Calculated properties

SCAN gives InGaF6 in R-3 (remark: doubtful: it includes the strain energy of another functional's geometry) an energy of formation of -2.81 eV per atom. rev-vdW-DF2 gives SrHgSn in P6₃mc, no. 186 (uniaxial strain ε = -2% along [0001]) a density of states within about 0.2 eV of the Fermi level of 0.162 states/eV per atom. PET-OMat-S (machine-learned potential) predicts that ZrGe₃Si₂N₈ in R-3m, no. 166 has a volume of 10.3 Å³ per atom. r²SCAN+D3(BJ) gives 2H-WSe2 in P63/mmc (+3% shear strain between [11-20] and [0001]) a lowest optical phonon at the zone centre (negative if imaginary) of 20.40 cm⁻¹. HSE12s predicts that CoPt₃ in C2/m, no. 12 has a calculated band gap of 0.00 eV. PET-OMAD-S (machine-learned potential) predicts that Ga2SiTe in I-42d (-2% uniaxial strain along [001]) has a volume of 25.2 Å³ per atom. B3LYP predicts that SnHf₂SiO₈ in C2/m, no. 12 (lattice parameters set to SnGe₂SiO₈ values) has a calculated smallest direct gap of 4.819 eV. HSE gives Al₂BSb₃ in I-4m2, no. 119 a calculated band gap of 0.71 eV. DD-r²SCANH gives rock-salt MgSe in Fm-3m (+2.4% uniaxial strain along [001]) a calculated band gap of 3.09 eV. In the lab, unstrained MgSe (zinc blende, F-43m) shows a band gap of 4.05 eV (300 K). PBEsol+DMFT predicts that PtNiSe₄ in C2/m, no. 12 has a largest lasting moment of a d shell in the paramagnet of 0.089 μB, a largest instantaneous moment of a d shell of 0.985 μB and a mass enhancement of the quasiparticles of 1.093. MACE-MPA-0 (machine-learned potential) gives Ba₂CuNiGe₆ in Amm2, no. 38 a lowest optical phonon at the zone centre (negative if imaginary) of 66.26 cm⁻¹. r²SCAN+rVV10 gives Zr3WSSe7 in Pm (on the lattice of Mo3WSSe7) a density of states within about 0.4 eV of the Fermi level of 0.444 states/eV per atom.